First-principles data

AgCuHgGeSe4 in I-4 / r2SCAN+rVV10 / Fermi-level density of states g(E_F) in the presence of SOC 0.00 per eV per atom
Hf2C in Fd-3m / r²SCAN / Fermi-level density of states g(E_F) in the presence of SOC 0.32 per eV per atom / cohesive energy including spin-orbit coupling 7.32 eV/atom
Sr3Fe2SnO9 in P-3m1 / r2SCAN+U / Fermi-level density of states g(E_F) in the presence of SOC 0.10 per eV per atom
Hf3Zn3N in Fd-3m / r²SCAN / Fermi-level density of states g(E_F) in the presence of SOC 0.46 per eV per atom / cohesive energy including spin-orbit coupling 4.69 eV/atom